{"compound": "reduced-density amorphous InGaZnO₄ (ρ = 5.24 g cm⁻³)", "system": "H atom (neighbours Ga at 1.64 Å (which has 3 O), Ga at 1.90 Å (3 O); nearest O at 2.71 and 2.73 Å) at an O vacancy holding two H (charge +2; as one H on metal and a hydroxyl; the missing O was bonded to 2 Ga and 1 Zn; nearest metals Ga at 1.7 Å, Ga at 1.9 Å, In at 4.0 Å, Ga at 4.0 Å and Zn at 4.2 Å)", "method": "HSE06 on r2SCAN geometries", "remark": "such values missed their lab check, which had only other elements; a learned potential made the glass", "C_Q(²H) [MHz]": 0.081, "asymmetry parameter of the nuclear quadrupole interaction": 0.15}